r²SCAN gives N on the C site (next to 4 Si) in trigonal HfSiC2 (P3m1, No. 156) (N doping level: 25%) (remark: doubtful: the moment doesn't fit the electron count, so bands are partly filled on this k-mesh) a total spin magnetic moment of the cell of 0.875 μB and a largest atomic spin magnetic moment of 0.170 μB.

LAK predicts that a neutral Sn vacancy in HfZrSnSe6 (P3m1) (36-atom cell) has a total spin magnetic moment of the cell of 3.901 μB and a largest atomic spin magnetic moment of 0.445 μB.

PBE gives P on the O site in cubic CdO (Fm-3m, No. 225) (sublattice concentration 1/16) (remark: doubtful: the moment doesn't fit the electron count, so bands are partly filled on this k-mesh) a total spin magnetic moment of the cell of 0.852 μB and a largest atomic spin magnetic moment of 0.139 μB.

r²SCAN predicts that a neutral Nb-on-Li antisite (site 2 of 2) in Li2TaNbS6 (R3) (30-atom cell) (remark: doubtful: the moment doesn't fit the electron count, so bands are partly filled on this k-mesh) has a total spin magnetic moment of the cell of 0.875 μB and a largest atomic spin magnetic moment of 0.514 μB.

PBE predicts that a neutral vacancy on the C sublattice in rhombohedral CaCN2 (R-3m, No. 166) (supercell of 52 atoms) has a total spin magnetic moment of the cell of 2 μB and a largest atomic spin magnetic moment of 0.743 μB.

PBE+D3(BJ) gives a neutral Hf self-interstitial in trigonal Hf4ZrTi3S16 (P-3m1, No. 164) (supercell of 24 atoms) (remark: doubtful) a total spin magnetic moment of the cell of 0.384 μB and a largest atomic spin magnetic moment of 0.076 μB.

PBE predicts that a neutral vacancy on the Al sublattice (next to 3 As and 1 P) in rhombohedral Ga2Al2P3As (R3m, No. 160) (supercell of 32 atoms) (remark: doubtful) has a total spin magnetic moment of the cell of 0.260 μB and a largest atomic spin magnetic moment of 0.062 μB.

r²SCAN gives Bi on the Ge site (site 1 of 3) in monoclinic SnGe3Si2N8 (Pm, No. 6) (sublattice concentration 1/6) (remark: doubtful) a total spin magnetic moment of the cell of 0.334 μB and a largest atomic spin magnetic moment of 0.069 μB.

PBE gives a neutral vacancy on the Si sublattice in thortveitite-type Y2Si2O7 (supercell of 33 atoms) a total spin magnetic moment of the cell of 4 μB and a largest atomic spin magnetic moment of 0.906 μB.

PBEsol gives Pb on the Ga site in monoclinic GaAlO3 (Pb doping level: 25%) (remark: doubtful: the moment doesn't fit the electron count, so bands are partly filled on this k-mesh) a total spin magnetic moment of the cell of 0.695 μB and a largest atomic spin magnetic moment of 0.140 μB.

r²SCAN gives a neutral Ge vacancy (site 2 of 2) in PbGeC2 (P3m1) (32-atom cell) (remark: doubtful: the moment doesn't fit the electron count, so bands are partly filled on this k-mesh) a total spin magnetic moment of the cell of 0.763 μB and a largest atomic spin magnetic moment of 0.119 μB.

PBEsol predicts that N substituting for O in KTaO3 (Pm-3m) (1 in 24) has a total spin magnetic moment of the cell of 0.999 μB and a largest atomic spin magnetic moment of 0.441 μB.

PBEsol predicts that Mg on the Al site in rhombohedral ScAlO3 (R32, No. 155) (Mg doping level: 12.5%) has a total spin magnetic moment of the cell of 0.979 μB and a largest atomic spin magnetic moment of 0.068 μB.

PBE+D3(BJ) predicts that I on the Se site in hexagonal In2SeS (P-6m2, No. 187) (sublattice concentration 1/8) (remark: doubtful: the moment doesn't fit the electron count, so bands are partly filled on this k-mesh) has a total spin magnetic moment of the cell of 0.776 μB and a largest atomic spin magnetic moment of 0.061 μB.

PBEsol predicts that Co substituting for Cu in Ni3Cu3Sn2 (P-6m2) (16.7% Co) (remark: doubtful) has a total spin magnetic moment of the cell of 0.447 μB and a largest atomic spin magnetic moment of 0.424 μB.

SCAN predicts that N substituting for O in NaReO4 (I41/a) (6.25% N) has a total spin magnetic moment of the cell of 1 μB and a largest atomic spin magnetic moment of 0.532 μB.

PBE+D3(BJ) predicts that S on the N site (site 4 of 4) in monoclinic Si2GeN4 (P21/m, No. 11) (sublattice concentration 1/16) has a total spin magnetic moment of the cell of 1 μB and a largest atomic spin magnetic moment of 0.668 μB.

PBEsol predicts that P substituting for C (site 2 of 6) in TiSiC2 (P3m1) (1 in 18) has a total spin magnetic moment of the cell of 1 μB and a largest atomic spin magnetic moment of 0.113 μB.

PBE gives a neutral vacancy on the Sc sublattice (site 2 of 2) in rhombohedral Sc4GaN5 (R-3m, No. 166) (supercell of 40 atoms) (remark: doubtful: the moment doesn't fit the electron count, so bands are partly filled on this k-mesh) a total spin magnetic moment of the cell of 1.156 μB and a largest atomic spin magnetic moment of 0.212 μB.

LDA predicts that O on the F site in tetragonal InHF2 (P4/mmm, No. 123) (O doping level: 6.25%) has a total spin magnetic moment of the cell of 0.926 μB and a largest atomic spin magnetic moment of 0.877 μB.

PBEsol predicts that a neutral vacancy on the Zn sublattice (site 3 of 5) in trigonal CdZn5S6 (P3m1, No. 156) (supercell of 48 atoms) (remark: doubtful) has a total spin magnetic moment of the cell of 0.387 μB and a largest atomic spin magnetic moment of 0.049 μB.

PBE+D4 predicts that a neutral Cu interstitial in wurtzite BP (P63mc, No. 186) (supercell of 36 atoms) (remark: doubtful) has a total spin magnetic moment of the cell of 0.063 μB and a largest atomic spin magnetic moment of 0.009 μB.

LDA predicts that a neutral Mo-on-S antisite in trigonal WMoSSe3 (P3m1, No. 156) (supercell of 24 atoms) has a total spin magnetic moment of the cell of 2 μB and a largest atomic spin magnetic moment of 1.685 μB.

r²SCAN predicts that a neutral Ba vacancy in BaMn2Sb2 (I4/mmm) (25-atom cell) has a total spin magnetic moment of the cell of 0.000 μB and a largest atomic spin magnetic moment of 4.130 μB.

LDA predicts that Ga on the Sn site in tetragonal Sn2TiGeSe8 (P-4, No. 81) (sublattice concentration 1/4) (remark: doubtful: the moment doesn't fit the electron count, so bands are partly filled on this k-mesh) has a total spin magnetic moment of the cell of 0.800 μB and a largest atomic spin magnetic moment of 0.068 μB.

r²SCAN gives Au substituting for Mg (site 1 of 2) in MgZn2O3 (P3m1) (1 in 6) a total spin magnetic moment of the cell of 1 μB and a largest atomic spin magnetic moment of 0.340 μB.

PBE predicts that Cl on the S site (4-fold site) in perovskite BaZrS3 (Cl doping level: 4.17%) (remark: doubtful) has a total spin magnetic moment of the cell of 0.210 μB and a largest atomic spin magnetic moment of 0.035 μB.

r²SCAN predicts that C substituting for N (site 5 of 8) in In3Ga2Al3N8 (Pm) (12.5% C) (remark: doubtful) has a total spin magnetic moment of the cell of 0.104 μB and a largest atomic spin magnetic moment of 0.058 μB.

PBE gives Br on the S site in orthorhombic FeS2 (1-in-16 doping, with +2% equibiaxial strain parallel to (001)) a total spin magnetic moment of the cell of 1 μB and a largest atomic spin magnetic moment of 0.210 μB.

PBE+D4 predicts that N on the O site in tetragonal SiO2 (I41/amd, No. 141) (N doping level: 25%) has a total spin magnetic moment of the cell of 1 μB and a largest atomic spin magnetic moment of 0.908 μB.

optB86b-vdW predicts that a neutral vacancy on the Cl sublattice in tetragonal K2PdCl4 (P4/mmm, No. 123) (supercell of 28 atoms) has a total spin magnetic moment of the cell of 0.999 μB and a largest atomic spin magnetic moment of 0.593 μB.

WC predicts that Mo substituting for Nb (site 2 of 2) in LaYNb2O8 (C2) (1 in 4) has a total spin magnetic moment of the cell of 1 μB and a largest atomic spin magnetic moment of 0.701 μB.